Relaxed structures from a DFT study of B on Si's site at the perfect screw dislocation in SiC (F-43m)

They can include metastable forms and reference structures, such as a clean host or a free molecule. Learned potentials proposed many of the starting structures, and made any amorphous part.

The defect in the dipole's cell (BC288Si287, charge +1), relaxed in r2SCAN:
576
Lattice="16.3671 -15.1168 1.5399 15.8743 15.1168 -1.5401 0 0 12.3218" pbc="T T T"
Si 23.155 7.864 -0.751
C 10.637 7.193 -0.564
C 21.364 7.26 -0.591
Si 10.64 5.308 -0.514
Si 12.419 7.833 -0.462
Si 19.551 10.422 -0.462
C 14.234 4.71 -0.378
C 19.58 4.762 -0.436
Si 16.006 5.36 -0.374
C 15.998 7.246 -0.409
Si 17.777 7.893 -0.44
C 12.415 9.719 -0.435
C 17.769 9.78 -0.4
Si 14.19 10.367 -0.366
Si 14.261 2.824 -0.265
C 14.169 12.252 -0.255
Si 15.934 12.91 -0.224
Si 12.621 0.28 -0.029
Si 17.896 0.346 -0.012
Si 31.338 0.306 0.019
C 15.876 14.796 -0.028
C 10.927 -0.392 0.055
C 21.468 -0.273 0.051
Si 4.422 0.367 0.069
C 19.789 -2.799 0.326
Si 10.88 -2.281 0.3
C 4.372 2.248 0.299
Si 27.689 2.782 0.316
Si 21.57 -2.174 0.405
C 25.897 2.11 0.392
C 9.13 -2.993 0.525
Si 6.146 2.868 0.506
Si 9.096 -4.821 0.601
C 6.141 4.756 0.586
C 23.395 -5.339 0.675
Si 24.063 5.323 0.688
C 24.064 7.212 0.733
C 7.286 -5.37 0.839
Si 7.935 5.341 0.82
C 7.94 7.233 0.776
Si 25.178 -4.736 0.912
C 22.273 4.721 0.915
Si 9.733 7.834 0.93
C 25.148 -2.799 0.986
Si 22.247 2.843 1.011
Si 20.463 7.899 0.984
C 20.461 9.79 1.031
Si 5.423 -2.139 1.144
C 8.273 -0.464 1.125
C 9.805 2.145 1.079
C 11.55 4.686 1.071
Si 13.328 5.329 1.136
Si 18.68 5.386 1.112
C 13.319 7.216 1.096
C 18.678 7.27 1.083
Si 15.097 7.863 1.131
Si 11.514 10.347 1.09
C 3.65 -2.802 1.199
Si 26.943 -2.247 1.213
C 20.482 2.254 1.219
Si 11.574 2.797 1.183
C 16.907 4.738 1.176
C 15.087 9.748 1.166
Si 16.863 10.398 1.167
C 15.164 2.195 1.312
Si 16.926 2.853 1.288
C 16.835 12.283 1.281
C 26.824 -0.371 1.463
Si 1.75 0.338 1.549
Si 9.949 0.266 1.467
Si 15.232 0.309 1.523
Si 28.643 0.281 1.548
Si 20.562 0.397 1.533
C 13.48 -0.35 1.565
C 5.318 -0.259 1.577
C 18.816 -0.284 1.571
C 15.407 -12.923 1.747
Si 17.175 -12.267 1.771
C 17.099 -2.827 1.779
Si 13.522 -2.236 1.754
Si 18.868 -2.171 1.805
C 28.592 2.161 1.806
Si 3.474 2.874 1.842
C 17.153 -10.38 1.879
Si 13.575 -9.795 1.914
Si 18.929 -9.734 1.943
Si 15.347 -7.256 1.921
C 15.34 -5.368 1.887
Si 17.116 -4.717 1.889
C 11.758 -2.891 1.856
C 11.789 -10.446 1.975
C 13.566 -7.907 1.954
C 18.925 -7.845 1.971
C 20.705 -5.314 2.025
Si 11.765 -4.776 1.959
Si 8.182 -2.252 2.011
Si 9.983 -7.295 2.118
Si 20.707 -7.208 2.07
C 9.985 -5.415 2.12
C 22.492 -2.785 2.066
Si 6.998 0.443 2.108
C 7.053 2.308 2.099
Si 24.963 2.735 2.084
Si 22.493 -4.694 2.157
C 24.963 4.645 2.152
Si 23.157 7.867 2.325
Si 6.378 -4.701 2.441
C 23.171 2.05 2.445
C 8.856 4.699 2.433
C 26.099 -5.398 2.466
C 6.387 -2.799 2.538
Si 8.858 2.805 2.498
Si 21.365 5.368 2.487
C 10.633 7.212 2.515
C 21.366 7.255 2.483
Si 24.263 -2.208 2.574
C 19.58 4.759 2.643
Si 10.642 5.319 2.565
Si 12.417 7.84 2.617
Si 17.775 7.89 2.64
C 12.408 9.727 2.644
Si 19.549 10.416 2.616
C 27.868 -2.883 2.733
C 14.229 4.704 2.702
Si 16.004 5.356 2.706
C 15.996 7.242 2.671
C 17.767 9.775 2.68
Si 14.186 10.371 2.714
Si 2.728 -2.177 2.805
Si 29.635 -2.235 2.84
C 12.481 2.161 2.787
C 17.826 2.226 2.849
Si 14.252 2.816 2.815
Si 19.582 2.882 2.76
C 14.161 12.258 2.824
Si 15.929 12.912 2.857
C 29.583 -0.35 3.032
B 23.01 0.506 2.971
C 10.734 -0.377 3.139
C 2.629 -0.294 3.056
C 16.14 -0.32 3.089
C 21.56 -0.191 3.107
Si 12.537 0.279 3.053
Si 17.887 0.341 3.059
Si 26.008 0.279 3.138
Si 31.341 0.307 3.079
Si 4.365 0.358 3.141
C 15.863 14.797 3.054
C 18.074 -12.892 3.289
Si 14.499 -12.301 3.319
C 14.425 -2.866 3.309
Si 16.188 -2.207 3.282
C 14.474 -10.413 3.43
Si 16.254 -9.761 3.427
Si 14.44 -4.753 3.418
C 19.79 -2.781 3.408
Si 10.836 -2.254 3.38
C 4.371 2.249 3.38
Si 27.691 2.796 3.411
C 19.826 -10.357 3.49
C 16.246 -7.872 3.462
Si 12.666 -7.292 3.512
Si 18.026 -7.224 3.494
C 12.665 -5.406 3.485
C 18.021 -5.332 3.456
Si 19.803 -4.684 3.521
Si 21.569 -2.116 3.49
C 24.269 -0.37 3.461
C 25.919 2.148 3.519
Si 10.884 -9.828 3.563
Si 21.606 -9.726 3.632
C 10.882 -7.942 3.612
C 21.606 -7.843 3.642
C 9.047 -2.825 3.6
Si 6.135 2.923 3.597
Si 9.066 -4.749 3.677
C 6.137 4.784 3.674
Si 23.397 -7.245 3.801
C 23.401 -5.356 3.754
Si 24.061 5.32 3.76
C 24.062 7.211 3.806
C 7.28 -5.356 3.918
Si 7.939 5.347 3.902
C 7.941 7.236 3.858
Si 25.208 -4.799 3.979
C 25.234 -2.958 4.046
C 22.275 4.704 3.977
Si 9.732 7.836 4.025
Si 22.25 2.813 4.074
Si 20.459 7.896 4.058
C 20.455 9.782 4.11
Si 5.424 -2.161 4.221
C 9.785 2.117 4.181
C 11.544 4.677 4.15
Si 13.325 5.325 4.216
Si 18.678 5.384 4.191
C 13.317 7.214 4.174
C 18.675 7.267 4.162
Si 15.096 7.862 4.21
C 15.088 9.749 4.244
Si 11.513 10.345 4.181
Si 16.865 10.399 4.245
C 3.65 -2.813 4.277
Si 26.99 -2.272 4.286
C 20.476 2.243 4.303
Si 11.564 2.782 4.27
C 16.905 4.736 4.256
C 15.163 2.194 4.39
Si 16.924 2.851 4.366
C 16.838 12.287 4.358
C 27.015 -0.388 4.531
C 13.477 -0.354 4.612
C 5.26 -0.294 4.634
C 18.786 -0.288 4.632
Si 1.748 0.338 4.639
Si 15.226 0.307 4.582
Si 28.722 0.279 4.621
Si 6.98 0.416 4.624
Si 20.535 0.371 4.567
Si 9.903 0.24 4.725
C 15.406 -12.924 4.823
Si 17.175 -12.269 4.849
Si 13.517 -2.24 4.821
C 11.753 -2.897 4.912
C 17.09 -2.83 4.861
Si 18.855 -2.172 4.881
C 28.614 2.162 4.885
Si 3.473 2.874 4.925
C 17.152 -10.382 4.958
Si 13.575 -9.79 4.996
Si 18.929 -9.736 5.022
C 13.567 -7.904 5.037
Si 15.346 -7.256 5.003
C 15.338 -5.369 4.969
Si 11.762 -4.781 5.027
Si 17.113 -4.719 4.97
C 11.794 -10.436 5.063
C 18.923 -7.849 5.051
Si 20.705 -7.216 5.148
C 20.7 -5.327 5.103
C 22.488 -2.823 5.129
Si 9.981 -7.297 5.179
C 9.982 -5.416 5.168
Si 22.486 -4.713 5.229
C 24.357 -0.465 5.157
C 7.042 2.239 5.157
Si 24.958 2.803 5.173
C 24.968 4.691 5.239
Si 8.176 -2.304 5.267
Si 23.155 7.863 5.404
Si 6.368 -4.715 5.528
Si 24.289 -2.293 5.479
C 8.848 4.692 5.511
C 26.097 -5.394 5.572
C 6.369 -2.827 5.639
C 8.266 -0.473 5.609
C 23.156 2.233 5.59
Si 8.838 2.797 5.576
Si 10.639 5.308 5.645
Si 21.36 5.377 5.558
C 10.637 7.195 5.593
C 21.364 7.258 5.554
C 19.578 4.758 5.721
Si 12.419 7.833 5.698
Si 17.776 7.893 5.719
C 12.415 9.719 5.724
Si 19.551 10.422 5.695
C 27.866 -2.889 5.834
Si 19.582 2.88 5.835
C 14.233 4.71 5.783
Si 16.006 5.36 5.786
C 15.998 7.246 5.751
C 17.769 9.78 5.76
Si 14.19 10.367 5.794
Si 2.733 -2.171 5.884
Si 29.633 -2.238 5.93
C 12.499 2.165 5.869
C 17.823 2.225 5.929
Si 14.26 2.823 5.895
C 14.169 12.253 5.904
Si 15.934 12.91 5.936
Si 26.014 0.247 6.026
C 29.584 -0.352 6.138
C 2.659 -0.288 6.14
Si 12.621 0.28 6.131
Si 17.87 0.341 6.129
Si 23.091 0.419 6.148
C 15.876 14.796 6.13
C 10.927 -0.393 6.215
C 16.118 -0.32 6.168
C 21.375 -0.291 6.156
Si 31.339 0.307 6.174
Si 4.422 0.367 6.229
C 18.072 -12.892 6.37
Si 14.507 -12.296 6.4
C 14.413 -2.861 6.39
Si 16.177 -2.207 6.361
C 14.479 -10.411 6.51
Si 16.255 -9.761 6.507
C 16.245 -7.875 6.542
C 18.015 -5.341 6.536
Si 14.435 -4.749 6.498
C 19.771 -2.811 6.486
Si 10.879 -2.282 6.46
Si 21.541 -2.163 6.547
C 4.372 2.248 6.46
Si 27.688 2.784 6.479
C 19.826 -10.357 6.572
Si 10.887 -9.804 6.645
Si 12.665 -7.281 6.593
Si 18.023 -7.229 6.574
C 12.658 -5.395 6.566
Si 19.793 -4.701 6.599
C 25.901 2.12 6.569
Si 21.605 -9.72 6.722
C 10.88 -7.915 6.694
C 21.607 -7.837 6.726
C 9.13 -2.994 6.685
Si 6.146 2.867 6.667
C 6.141 4.755 6.747
C 23.399 -5.344 6.836
Si 9.096 -4.822 6.76
Si 24.064 5.351 6.846
Si 23.4 -7.239 6.884
C 7.94 7.23 6.937
C 24.066 7.233 6.894
C 7.286 -5.37 6.996
Si 7.935 5.339 6.981
Si 25.184 -4.743 7.069
C 25.167 -2.815 7.142
Si 22.251 2.932 7.142
C 22.26 4.785 7.071
Si 9.734 7.829 7.091
Si 20.463 7.903 7.137
C 9.805 2.144 7.24
C 11.55 4.687 7.231
C 18.679 7.272 7.241
C 20.462 9.793 7.188
Si 5.423 -2.139 7.303
C 8.274 -0.464 7.285
Si 11.575 2.797 7.344
C 16.907 4.738 7.336
Si 13.328 5.329 7.297
Si 18.68 5.389 7.269
C 13.319 7.217 7.257
Si 15.097 7.863 7.292
C 15.087 9.749 7.327
Si 11.515 10.344 7.251
Si 16.863 10.398 7.328
C 3.65 -2.802 7.359
Si 26.957 -2.25 7.368
C 20.489 2.257 7.379
Si 16.924 2.853 7.448
C 16.834 12.284 7.442
C 15.164 2.195 7.475
C 26.854 -0.372 7.607
Si 9.95 0.266 7.628
Si 20.482 0.371 7.633
C 5.318 -0.259 7.737
C 13.479 -0.35 7.728
C 18.757 -0.292 7.719
Si 1.751 0.338 7.708
Si 15.229 0.31 7.684
Si 28.66 0.282 7.697
C 15.408 -12.923 7.905
Si 17.176 -12.267 7.931
C 17.085 -2.833 7.939
Si 13.522 -2.236 7.915
C 17.153 -10.38 8.039
C 15.336 -5.37 8.047
Si 17.111 -4.721 8.048
C 11.758 -2.888 8.017
Si 18.848 -2.179 7.957
C 28.602 2.163 7.963
Si 3.474 2.874 8.002
C 11.792 -10.441 8.137
Si 13.576 -9.793 8.074
Si 18.929 -9.735 8.103
C 13.566 -7.906 8.115
C 18.924 -7.846 8.131
Si 15.346 -7.258 8.081
Si 11.766 -4.772 8.12
Si 20.707 -7.21 8.23
C 20.705 -5.317 8.185
C 22.506 -2.79 8.223
Si 8.184 -2.251 8.171
Si 24.986 2.814 8.24
Si 9.986 -7.285 8.279
C 9.987 -5.408 8.281
Si 22.495 -4.7 8.314
Si 6.998 0.443 8.268
C 7.053 2.308 8.26
C 24.982 4.7 8.313
Si 23.158 7.883 8.487
C 26.102 -5.406 8.627
Si 6.379 -4.698 8.6
Si 23.131 0.454 8.615
C 23.175 2.317 8.635
C 8.856 4.699 8.594
Si 21.357 5.408 8.648
C 21.363 7.282 8.646
C 6.388 -2.797 8.697
Si 24.304 -2.26 8.727
Si 8.858 2.805 8.659
Si 10.642 5.318 8.727
C 10.633 7.21 8.678
C 19.58 4.769 8.802
C 15.998 7.243 8.832
Si 12.417 7.839 8.779
Si 17.776 7.891 8.8
C 12.408 9.727 8.807
C 17.768 9.776 8.84
Si 19.55 10.416 8.778
C 27.872 -2.886 8.894
C 12.482 2.162 8.949
Si 19.583 2.892 8.908
C 14.23 4.705 8.864
Si 16.005 5.357 8.867
Si 14.186 10.371 8.876
Si 2.728 -2.178 8.966
Si 29.639 -2.235 9
C 17.829 2.229 9.011
Si 14.253 2.817 8.977
C 14.159 12.258 8.988
Si 15.928 12.912 9.02
C 2.628 -0.295 9.217
C 29.59 -0.349 9.191
C 21.46 -0.246 9.215
Si 12.539 0.281 9.216
Si 17.877 0.346 9.219
Si 31.346 0.308 9.239
C 15.862 14.798 9.217
C 10.737 -0.375 9.301
C 16.138 -0.319 9.258
Si 26.091 0.275 9.271
Si 4.365 0.358 9.302
C 18.074 -12.892 9.45
Si 16.187 -2.207 9.445
Si 14.504 -12.299 9.478
C 14.425 -2.864 9.472
Si 10.838 -2.251 9.542
C 4.37 2.249 9.541
C 14.477 -10.412 9.59
Si 16.255 -9.761 9.588
C 16.245 -7.873 9.623
C 12.669 -5.399 9.646
C 18.017 -5.337 9.615
Si 14.442 -4.75 9.58
C 19.774 -2.798 9.562
Si 21.543 -2.147 9.623
C 24.417 -0.46 9.586
Si 27.708 2.802 9.565
C 19.826 -10.358 9.651
Si 10.898 -9.803 9.722
Si 12.672 -7.282 9.673
Si 18.024 -7.227 9.654
Si 19.796 -4.695 9.679
C 25.932 2.149 9.659
Si 21.606 -9.728 9.792
C 10.892 -7.924 9.773
C 21.605 -7.845 9.803
Si 9.068 -4.742 9.838
C 9.049 -2.82 9.762
Si 6.135 2.922 9.758
C 6.137 4.784 9.835
C 23.402 -5.361 9.915
Si 24.064 5.35 9.921
Si 23.397 -7.249 9.962
C 7.94 7.235 10.021
C 24.066 7.231 9.97
C 7.282 -5.346 10.08
Si 25.213 -4.821 10.148
Si 7.939 5.346 10.063
C 25.245 -2.989 10.219
Si 22.252 2.918 10.19
C 22.263 4.776 10.151
Si 9.733 7.832 10.191
Si 20.46 7.901 10.227
C 9.785 2.118 10.343
C 11.544 4.677 10.312
C 13.318 7.214 10.336
C 18.677 7.269 10.325
C 20.455 9.785 10.276
Si 11.512 10.342 10.346
C 3.65 -2.814 10.438
Si 5.425 -2.161 10.382
Si 11.564 2.782 10.432
C 16.908 4.738 10.418
Si 13.325 5.325 10.378
Si 18.68 5.388 10.353
Si 15.097 7.862 10.371
C 15.088 9.749 10.406
Si 16.865 10.399 10.407
Si 26.998 -2.283 10.45
C 20.492 2.271 10.454
Si 16.926 2.854 10.529
C 16.838 12.286 10.52
C 15.166 2.195 10.553
C 27.041 -0.391 10.697
Si 20.525 0.405 10.679
C 13.482 -0.352 10.778
C 5.26 -0.293 10.795
C 18.803 -0.286 10.806
Si 1.748 0.338 10.801
Si 15.231 0.31 10.751
Si 28.742 0.28 10.787
Si 6.98 0.416 10.785
Si 9.903 0.241 10.887
C 15.409 -12.922 10.983
Si 17.177 -12.268 11.01
C 17.097 -2.827 11.024
Si 13.52 -2.238 10.985
Si 18.865 -2.177 11.045
C 28.619 2.163 11.043
C 17.153 -10.381 11.119
C 15.341 -5.366 11.13
Si 17.116 -4.717 11.131
C 11.756 -2.894 11.075
Si 3.473 2.874 11.086
C 11.801 -10.431 11.22
Si 13.582 -9.786 11.156
Si 18.93 -9.736 11.183
C 13.57 -7.901 11.198
C 18.923 -7.849 11.211
Si 15.349 -7.254 11.164
Si 11.766 -4.776 11.189
Si 9.986 -7.286 11.34
Si 20.704 -7.217 11.309
C 9.985 -5.408 11.33
C 20.699 -5.327 11.262
C 22.486 -2.819 11.284
C 24.395 -0.482 11.26
C 7.042 2.239 11.319
Si 24.99 2.808 11.298
Si 22.485 -4.716 11.386
Si 8.177 -2.302 11.429
C 24.972 4.689 11.39
Si 24.291 -2.316 11.635
C 26.097 -5.401 11.742
Si 6.369 -4.712 11.692
C 23.163 2.265 11.68
Si 8.838 2.797 11.738
C 8.847 4.692 11.673
Si 21.362 5.38 11.736
C 6.369 -2.825 11.801
C 8.266 -0.472 11.771
Si 23 0.479 11.822
C 27.863 -2.89 12.002
Si 2.733 -2.172 12.046
C 12.499 2.165 12.03
Si 19.585 2.887 11.997
Si 29.631 -2.238 12.096
C 17.83 2.227 12.091
Si 26.038 0.254 12.186
C 29.583 -0.352 12.31
C 2.659 -0.288 12.301
C 16.137 -0.316 12.337
C 18.072 -12.892 12.532
Si 16.186 -2.204 12.526
Si 14.512 -12.294 12.561
C 14.419 -2.858 12.552
C 14.481 -10.409 12.671
C 19.826 -10.356 12.733
Si 16.257 -9.759 12.669
C 16.248 -7.872 12.704
Si 18.026 -7.226 12.735
C 12.661 -5.394 12.727
C 18.02 -5.336 12.697
Si 14.438 -4.746 12.66
Si 10.892 -9.802 12.802
Si 12.668 -7.28 12.753
Si 19.799 -4.696 12.761
Si 21.605 -9.72 12.883
C 10.882 -7.915 12.853
C 21.606 -7.835 12.888
Si 23.399 -7.237 13.046
